{"compound": "KSmTe2", "space_group": "R-3m", "method": "r2SCAN+rVV10", "F_vib(50 K) [meV atom⁻¹]": 17, "F_vib(100 K) [meV atom⁻¹]": 10, "F_vib(200 K) [meV atom⁻¹]": -20, "F_vib(298 K) [meV atom⁻¹]": -61, "F_vib(600 K) [meV atom⁻¹]": -233, "F_vib(1000 K) [meV atom⁻¹]": -520}
{"compound": "Ba6IrP2Br3", "space_group": "C2/m", "method": "r2SCAN+rVV10", "F_vib(50 K) [meV atom⁻¹]": 17, "F_vib(100 K) [meV atom⁻¹]": 9, "F_vib(200 K) [meV atom⁻¹]": -22, "F_vib(298 K) [meV atom⁻¹]": -65, "F_vib(600 K) [meV atom⁻¹]": -242, "F_vib(1000 K) [meV atom⁻¹]": -535}
{"compound": "LaY3Se6", "space_group": "P2_1/m", "method": "r2SCAN+rVV10", "F_vib(50 K) [meV atom⁻¹]": 25, "F_vib(100 K) [meV atom⁻¹]": 20, "F_vib(200 K) [meV atom⁻¹]": -3, "F_vib(298 K) [meV atom⁻¹]": -37, "F_vib(600 K) [meV atom⁻¹]": -185, "F_vib(1000 K) [meV atom⁻¹]": -441}
{"compound": "K4MnMo4O15", "space_group": "P-3", "method": "r2SCAN+U", "F_vib(50 K) [meV atom⁻¹]": 63, "F_vib(100 K) [meV atom⁻¹]": 61, "F_vib(200 K) [meV atom⁻¹]": 47, "F_vib(298 K) [meV atom⁻¹]": 26, "F_vib(600 K) [meV atom⁻¹]": -76, "F_vib(1000 K) [meV atom⁻¹]": -267}
{"compound": "HP-(VO)2P2O7", "method": "r2SCAN+U", "F_vib(50 K) [meV atom⁻¹]": 94, "F_vib(100 K) [meV atom⁻¹]": 94, "F_vib(200 K) [meV atom⁻¹]": 87, "F_vib(298 K) [meV atom⁻¹]": 75, "F_vib(600 K) [meV atom⁻¹]": 8, "F_vib(1000 K) [meV atom⁻¹]": -133}
{"compound": "CaCrO(AsO4)", "space_group": "C2/c", "method": "r2SCAN+U", "F_vib(50 K) [meV atom⁻¹]": 74, "F_vib(100 K) [meV atom⁻¹]": 73, "F_vib(200 K) [meV atom⁻¹]": 65, "F_vib(298 K) [meV atom⁻¹]": 50, "F_vib(600 K) [meV atom⁻¹]": -30, "F_vib(1000 K) [meV atom⁻¹]": -190}
{"compound": "V3O5", "space_group": "P-1", "method": "r2SCAN+U", "F_vib(50 K) [meV atom⁻¹]": 72, "F_vib(100 K) [meV atom⁻¹]": 72, "F_vib(200 K) [meV atom⁻¹]": 66, "F_vib(298 K) [meV atom⁻¹]": 54, "F_vib(600 K) [meV atom⁻¹]": -20, "F_vib(1000 K) [meV atom⁻¹]": -172}
{"compound": "SrMg2N2", "space_group": "P-3m1", "method": "r2SCAN", "F_vib(50 K) [meV atom⁻¹]": 60, "F_vib(100 K) [meV atom⁻¹]": 58, "F_vib(200 K) [meV atom⁻¹]": 50, "F_vib(298 K) [meV atom⁻¹]": 33, "F_vib(600 K) [meV atom⁻¹]": -55, "F_vib(1000 K) [meV atom⁻¹]": -229}
{"compound": "SrNiSi3", "space_group": "I4mm", "method": "r2SCAN", "F_vib(50 K) [meV atom⁻¹]": 41, "F_vib(100 K) [meV atom⁻¹]": 39, "F_vib(200 K) [meV atom⁻¹]": 26, "F_vib(298 K) [meV atom⁻¹]": 3, "F_vib(600 K) [meV atom⁻¹]": -109, "F_vib(1000 K) [meV atom⁻¹]": -316}
{"compound": "CsK2Yb(PO4)2", "space_group": "P-3m1", "method": "r2SCAN", "F_vib(50 K) [meV atom⁻¹]": 72, "F_vib(100 K) [meV atom⁻¹]": 69, "F_vib(200 K) [meV atom⁻¹]": 55, "F_vib(298 K) [meV atom⁻¹]": 34, "F_vib(600 K) [meV atom⁻¹]": -67, "F_vib(1000 K) [meV atom⁻¹]": -253}
{"compound": "Sr2Mn2OSe2F2", "space_group": "I4/mmm", "method": "r2SCAN", "F_vib(50 K) [meV atom⁻¹]": 33, "F_vib(100 K) [meV atom⁻¹]": 30, "F_vib(200 K) [meV atom⁻¹]": 11, "F_vib(298 K) [meV atom⁻¹]": -18, "F_vib(600 K) [meV atom⁻¹]": -150, "F_vib(1000 K) [meV atom⁻¹]": -385}
{"compound": "Ag2MgMnO4", "space_group": "P2/m", "method": "r2SCAN+U", "F_vib(50 K) [meV atom⁻¹]": 65, "F_vib(100 K) [meV atom⁻¹]": 63, "F_vib(200 K) [meV atom⁻¹]": 53, "F_vib(298 K) [meV atom⁻¹]": 36, "F_vib(600 K) [meV atom⁻¹]": -52, "F_vib(1000 K) [meV atom⁻¹]": -225}
{"compound": "AgS2O6F2", "space_group": "P2_1/c", "method": "r2SCAN", "F_vib(50 K) [meV atom⁻¹]": 86, "F_vib(100 K) [meV atom⁻¹]": 83, "F_vib(200 K) [meV atom⁻¹]": 69, "F_vib(298 K) [meV atom⁻¹]": 49, "F_vib(600 K) [meV atom⁻¹]": -46, "F_vib(1000 K) [meV atom⁻¹]": -222}
{"compound": "wurtz-stannite Ag2CdSiS4", "method": "r2SCAN", "F_vib(50 K) [meV atom⁻¹]": 37, "F_vib(100 K) [meV atom⁻¹]": 31, "F_vib(200 K) [meV atom⁻¹]": 10, "F_vib(298 K) [meV atom⁻¹]": -22, "F_vib(600 K) [meV atom⁻¹]": -159, "F_vib(1000 K) [meV atom⁻¹]": -400}
{"compound": "Ta2O5", "space_group": "Pbam", "method": "r2SCAN", "F_vib(50 K) [meV atom⁻¹]": 70, "F_vib(100 K) [meV atom⁻¹]": 67, "F_vib(200 K) [meV atom⁻¹]": 56, "F_vib(298 K) [meV atom⁻¹]": 38, "F_vib(600 K) [meV atom⁻¹]": -55, "F_vib(1000 K) [meV atom⁻¹]": -232}
{"compound": "CrSnVO6", "space_group": "P4_2nm", "method": "r2SCAN+U", "F_vib(50 K) [meV atom⁻¹]": 73, "F_vib(100 K) [meV atom⁻¹]": 72, "F_vib(200 K) [meV atom⁻¹]": 66, "F_vib(298 K) [meV atom⁻¹]": 53, "F_vib(600 K) [meV atom⁻¹]": -22, "F_vib(1000 K) [meV atom⁻¹]": -177}
{"compound": "LiCaVF6", "space_group": "P312", "method": "r2SCAN+U", "F_vib(50 K) [meV atom⁻¹]": 53, "F_vib(100 K) [meV atom⁻¹]": 52, "F_vib(200 K) [meV atom⁻¹]": 41, "F_vib(298 K) [meV atom⁻¹]": 22, "F_vib(600 K) [meV atom⁻¹]": -76, "F_vib(1000 K) [meV atom⁻¹]": -263}
{"compound": "NaNd3GeS7", "space_group": "P63", "method": "r2SCAN", "F_vib(50 K) [meV atom⁻¹]": 37, "F_vib(100 K) [meV atom⁻¹]": 34, "F_vib(200 K) [meV atom⁻¹]": 17, "F_vib(298 K) [meV atom⁻¹]": -9, "F_vib(600 K) [meV atom⁻¹]": -132, "F_vib(1000 K) [meV atom⁻¹]": -354}
{"compound": "BaInGeF", "space_group": "P4/nmm", "method": "r2SCAN+rVV10", "F_vib(50 K) [meV atom⁻¹]": 25, "F_vib(100 K) [meV atom⁻¹]": 19, "F_vib(200 K) [meV atom⁻¹]": -5, "F_vib(298 K) [meV atom⁻¹]": -40, "F_vib(600 K) [meV atom⁻¹]": -192, "F_vib(1000 K) [meV atom⁻¹]": -453}
{"compound": "ZnPt3O6", "space_group": "Cmmm", "method": "r2SCAN", "F_vib(50 K) [meV atom⁻¹]": 72, "F_vib(100 K) [meV atom⁻¹]": 71, "F_vib(200 K) [meV atom⁻¹]": 62, "F_vib(298 K) [meV atom⁻¹]": 46, "F_vib(600 K) [meV atom⁻¹]": -37, "F_vib(1000 K) [meV atom⁻¹]": -201}
{"compound": "NdPO4", "space_group": "P21/c", "method": "r2SCAN", "F_vib(50 K) [meV atom⁻¹]": 87, "F_vib(100 K) [meV atom⁻¹]": 86, "F_vib(200 K) [meV atom⁻¹]": 77, "F_vib(298 K) [meV atom⁻¹]": 63, "F_vib(600 K) [meV atom⁻¹]": -15, "F_vib(1000 K) [meV atom⁻¹]": -170}
{"compound": "CaPdIn2", "space_group": "Cmcm", "method": "r2SCAN", "F_vib(50 K) [meV atom⁻¹]": 21, "F_vib(100 K) [meV atom⁻¹]": 15, "F_vib(200 K) [meV atom⁻¹]": -10, "F_vib(298 K) [meV atom⁻¹]": -48, "F_vib(600 K) [meV atom⁻¹]": -206, "F_vib(1000 K) [meV atom⁻¹]": -476}
{"compound": "BaB5O7F3", "space_group": "Cmc2_1", "method": "r2SCAN", "F_vib(50 K) [meV atom⁻¹]": 113, "F_vib(100 K) [meV atom⁻¹]": 111, "F_vib(200 K) [meV atom⁻¹]": 104, "F_vib(298 K) [meV atom⁻¹]": 92, "F_vib(600 K) [meV atom⁻¹]": 27, "F_vib(1000 K) [meV atom⁻¹]": -107}
{"compound": "SrLaCuTe2S", "space_group": "Cmcm", "method": "r2SCAN+rVV10", "F_vib(50 K) [meV atom⁻¹]": 21, "F_vib(100 K) [meV atom⁻¹]": 14, "F_vib(200 K) [meV atom⁻¹]": -13, "F_vib(298 K) [meV atom⁻¹]": -52, "F_vib(600 K) [meV atom⁻¹]": -215, "F_vib(1000 K) [meV atom⁻¹]": -490}